* In8 Mg1, (001) film, thickness of about 10 Å, with substitution of the outermost In by Ga: DFT-r2SCAN (remark: doubtful) WF 4.1 eV
* ScAg3Zn8 [P3m1]: DFT (LDA) electronic density of states near the Fermi level (within about 0.4 eV) 0.364 states/eV per atom
* InAl3PAs3 [R3m], (11-20) surface, 10.1 Å film: DFT-HSE06 surface formation energy 0.8 J/m²
* Cu1 Mg1 Si1 [P31m, no. 157], neutral copper-on-silicon antisite defect (next to 6 Cu and 3 Mg), simulation box of 27 atoms: DFT-PBEsol electronic density of states near the Fermi level (within about 0.4 eV) 0.357 states/eV per atom
* As1 Fr2 P2 [Fmmm, no. 69], neutral francium monovacancy (8-fold site), simulation box of 30 atoms: DFT-r2SCAN net spin magnetisation per cell 1 Bohr magnetons, max. atomic spin moment ms 0.056 Bohr magnetons
* Cd2 Mg1 S1 Se1 Te1 [C2/c, no. 15]: PET-OMat-S (machine-learned potential) highest Γ-point phonon frequency of the simulation cell 256.6 cm⁻¹
* Al3 Ru2 [I4/mmm, no. 139], chromium atom occupying an aluminum lattice site (next to 6 Al and 8 Ru), 1 out of 15: OFR2 (remark: doubtful: it includes the strain energy of another functional's geometry) ΔE_sub 1.6 eV
* Hf4NbW3C6 [P1]: PET-OMAD-S (machine-learned potential) V/N 13 A^3/atom